DFT results

| formula | symmetry | case | method | remark | result |
|---|---|---|---|---|---|
| clean, distorted cubic TaN(100) surface | - | Cl atom (in ClH2Si; bonded to Si, and to Ta of the surface) of reacted SiH2Cl2 (split into ClH2Si (on Ta) and Cl (on Ta)), coverage = 0.65/nm2 | PBEsol ΔSCF on r2SCAN+rVV10 geometries | its lab check passed, but had no case like this; the thin slab distorts; the surface is metastable, as it has a lower form; the slab is probably too thin, so it may be 0.4 eV off; other products may be lower | Cl 2p3/2 core-level binding energy (CLBE, Fermi-level reference, aligned to one measured peak) 199.99 eV |
| α-Al2O3 | - | aluminum interstitial, lowest-energy configuration for each charge state | DD-r2SCAN | not checked against measurements | min eig(P_ij), elastic dipole tensor, q = +1, E_F − E_VBM = 0 (positive for expansion) 30.8 eV; middle of the three eigenvalues of the elastic dipole P, charge state q = +1, Fermi level pinned at the VBM, P > 0 for expansion 30.8 eV; largest principal value of the elastic dipole tensor in charge state +1 with the Fermi level at the VBM (positive for lattice expansion) 45.9 eV |
| hydrogen-terminated Si(111) surface | - | reaction Si2H6(g) + H* → Si2H5* + H2(g) (exchange with a surface group; the molecule's Si atom gives one of its own H atoms to the leaving group, and takes the surface's) at a surface Si atom, A_cell = 1.15 nm² | r2SCAN+rVV10 | - | ZPE contribution to E_a (from the adsorbed state) -0.11 eV; ΔE_ZPE of the TS, referenced to infinitely separated reactants -0.10 eV; ΔZPE of adsorption prior to reaction 0.02 eV; ZPE contribution to ΔE_rxn (separated products relative to separated reactants) -0.11 eV |
| gaseous CH3C(O)CHCCH2 | - | 10 Pa in N2 carrier gas at 100 Pa | unimolecular rate theory on ωB97M(2)//PBE0-D3(BJ) | the same calculation in ωB97M-V missed its lab check on main-group rates; faster routes may be missing | log10 of the upper-bound overall first-order rate of one-step unimolecular decomposition in s⁻¹ at 100 °C -25.1; log10 of the upper-bound overall first-order rate of one-step unimolecular decomposition in s⁻¹ at 200 °C -15.6; log10 of the upper-bound overall first-order rate of one-step unimolecular decomposition in s⁻¹ at 300 °C -9.5; log10 of the upper-bound overall first-order rate of one-step unimolecular decomposition in s⁻¹ at 400 °C -5.1; lower bound on decomposition temperature T_dec, defined by a total one-step unimolecular rate of 0.01 s⁻¹ 500 °C |
| the reaction HN(CH3)2* → N(CH3)2* + H* on N/Ti-terminated TiN(100) | - | - | optB88-vdW//rev-vdW-DF2 | the same calculation in rev-vdW-DF2 missed its lab check | reaction barrier measured from the adsorbed reactant 1.15 eV; energy of the activated complex relative to the reactant in the gas phase 0.02 eV |
| pristine Co(0001) | - | reaction [C4H9S]* + Ru(EtCp)2 → EtCp* + [C4H9S]Ru(EtCp) (Ru(EtCp)2 = bis(ethylcyclopentadienyl)ruthenium) at a full inhibitor layer of butanethiol (bound by BuSH → C4H9S* + ½ H2; 6.1 per nm²), less one molecule per cell,, in-plane cell area 1.47 nm² | rev-vdW-DF2//r2SCAN+rVV10 | not checked against measurements; a structure isn't fully relaxed; an inhibitor lifts off the surface, over an unknown barrier; from a constrained structure, not a true saddle | E_TS relative to the separated reactants 3.44 eV; activation barrier from the adsorbed state 3.94 eV |
| Al2Ti | Cmmm | off-center Cl on the Ti site, in the setting with a < b | RPBE | not checked against measurements | formation energy relative to the most stable Cl site in the extreme Al-rich limit, where a native defect has zero formation energy 0.00 eV; formation energy relative to the most stable Cl site in the extreme Ti-rich limit, where a native defect has zero formation energy 0.52 eV; relative formation energy of Cl (most stable site = 0) at chemical potentials midway between the two limits 0.00 eV |
| amorphous HfO2 with 6.7×10¹⁴ OH/cm² | - | reaction O-H* + Hf(NMe2)4 → O-Hf(NMe2)3* + HNMe2 (Hf(NMe2)4 = tetrakis(dimethylamido)hafnium) at a full inhibitor layer of butylphosphonic acid (bound by BuPO3H2 + OH* → PC4H10O3* + H2O; 3.3 per nm²), less one molecule per cell,, supercell area 1.19 nm², p_gas = 10 Pa | transition-state theory on optB88-vdW//r2SCAN+rVV10 | not checked against measurements; one patch of a glass that a learned potential made; other bonds change too; with estimated vibrations | log10 of net reaction events per site per second at 150 °C, disregarding competing reactions 4.1; log10 of net reaction events per site per second at 250 °C, disregarding competing reactions 3.8; log10 of net reaction events per site per second at 350 °C, disregarding competing reactions 2.4 |
| non-crystalline Ga-Zn oxide of metal composition Ga:Zn = 5:1 | - | Ga atom (neighbours O at 1.81, 1.90 and 1.94 Å; nearest metal Ga at 3.06 Å; 1.97 Å from the defect) with the most spin in its sphere at an O vacancy (charge +1; the missing O was bonded to 3 Ga; nearest metals Ga at 1.6 Å, Ga at 2.0 Å, Ga at 2.1 Å, Zn at 3.1 Å and Ga at 3.1 Å) | HSE06 on r2SCAN geometries | a learned potential made the glass; this form is never the stable one in HSE06 | spin-up minus spin-down s-electron count in the atomic PAW sphere 0.170 electrons; on-site p spin magnetisation within the PAW radius 0.124 electrons; spin-up minus spin-down d occupation in the atom's PAW sphere 0.002 electrons |
| first intermediate in the aqueous cleavage of the Si-O bond of Si(NH2)2(OH)-OSiH3 (a cluster model of silicon oxynitride) by water (helped by H3PO4) | - | 3 further explicit waters, etchant at 1 mol/L, associative path; at this point: adduct | B3LYP-D4/C-PCM | - | length of the Si–O bond to the leaving group 1.661 Å |
| Si–C bond-breaking reaction of Si(OH)3-CH2SiH3 (a cluster modeling SiC or SiCO) with HF2⁻ in water | - | with 2 extra explicit water molecules and 1 M etchant, via an associative route | ωB97M-V/SMD//B3LYP-D4 | this method missed its lab check; the change with temperature is unreliable | Gibbs free energy of activation ΔG‡ at 80 °C for the greatest climb from the reactants or any previously reached minimum 157.7 kJ/mol; decadic logarithm of the Eyring–Polanyi rate per bond in s⁻¹ at 80 °C with etchant at 1 mol dm⁻³ -10.5 |
| tetragonal (P42/nmc) HfO2 co-doped with 3.12 at.% Gd and 3.12 at.% Ta (cation basis) | - | 0 GPa, Hf30GdTaO64 quasirandom supercell, single configuration | HSE06 on r2SCAN+rVV10 geometries | the same calculation in r2SCAN+rVV10 missed its lab check | energy above the polar orthorhombic phase (Pca2_1) 66.8 meV per formula unit |
| S substituting for Si at the tetragonal WSi2(110)/Ti-terminated TiN(111) coincidence interface | - | ground-state solute site, one solute per 0.71 nm² of interface, lattice-matched at 4:9 surface cells with a 0.2° twist, TiN strained by 1.2% and 0.4% | r²SCAN | an idealized interface, with no sites tried inside the TiN | d_min(S-Ti) at the S solute 2.37 Å; d_min(S-W) at the S solute 2.48 Å; d_min(S-Si) at the S solute 2.61 Å; Bader charge of the S solute -1.08 e; Hirshfeld-partitioned magnetic moment of solute S 0.00 μ_B; Voronoi volume of the S solute 13.4 Å^3 |
| a-Si3N4 with 4.3 NH2/nm² and 4.3 NH/nm² | - | reaction Mo(CO)6 → MoC6O6(NH2)* (in which the surface's Si-N bond parts, with what it took from the surface in brackets) at a full inhibitor layer of butanoic acid (bound by nPrCOOH + NH2* → C4H7O2* + NH3; 4.3 per nm²), less one molecule per cell,, in-plane cell area 1.16 nm² | HSE06-D3(BJ)//r2SCAN+rVV10 | not checked against measurements; its edge-sharing tetrahedra may be unusually reactive; one patch of a glass that a learned potential made; the slab has a lower form | E_TS relative to the separated reactants 1.21 eV; activation barrier from the adsorbed state 1.87 eV; increase in TS energy caused by the inhibitor, relative to the uninhibited surface, each at its best site 0.33 eV; final-state energy with products adsorbed, relative to reactants at infinite separation -0.35 eV |
| Zn-Sn co-doped wurtzite GaN with 16.7% Zn and 16.7% Sn on the cation sites | - | 0 GPa, Ga32Zn8Sn8N48 quasirandom supercell, single configuration | LDA | not checked against measurements | a 3.216 Å; c-axis length 5.233 Å |
| substitutional F at the Mo site 1.5 Å below the Si-terminated Mo3Si(110) surface | - | fluorine relaxes away from the ideal site | RPBE on rescaled rev-vdW-DF2 geometries | the same calculation in rev-vdW-DF2 missed its lab check on pure metals; metastable, as the impurity lies lower away from the site | ΔE for host + HF(g) → host with F replacing one Mo + ½ H2(g) + Mo(s) 2.35 eV; segregation energy relative to the equivalent site 4.1 Å below the surface (negative if this site is favored) -1.38 eV |